Simulation summary

We ran GGA-PBE on SrPt2 (Fd-3m) and found that its average volume per atom is 20.4 Å3/atom.